We ran HSE06 hybrid DFT on a (10-10) slab of Hf3Ti3Ge2Si [P-62m, #189] (12.1 Å thick layer) (remark: doubtful: it includes the strain energy of another functional's geometry) and found that its surface energy σ is 2.4 J/m^2.